Calculated properties

DFT (r2SCAN) run on EuH₂SiO₄ (space group I4̄2d, no. 122) finished: O NQCC (absolute value) = 3.20 MHz, highest O NQR frequency = 0.853 MHz
DFT (r2SCAN) run on CsBi₄F₁₃ (space group I4̄, no. 82) finished: Bi NQCC (absolute value) = 355 MHz, highest Bi NQR frequency = 58.7 MHz
r2SCAN+U run on Ba₂LaMoO₆ (space group C2/m, no. 12) finished: La NQCC (absolute value) = 34.5 MHz, highest La NQR frequency = 6.91 MHz, EFG V_zz (Mo) = 5.74 ×10²¹ V/m², EFG asymmetry parameter η at the Mo site = 0.15, Mo NQCC (absolute value) = 3.05 MHz, highest Mo NQR frequency = 0.912 MHz
r2SCAN+U+rVV10 run on Cs₂NaNiBr₆ (space group P3̄m1, no. 164) finished: Na NQCC (absolute value) = 0.786 MHz, highest Na NQR frequency = 0.393 MHz, EFG V_zz (Ni) = -0.07 ×10²¹ V/m², EFG asymmetry parameter η at the Ni site = 0.00, Ni NQCC (absolute value) = 0.265 MHz, highest Ni NQR frequency = 0.133 MHz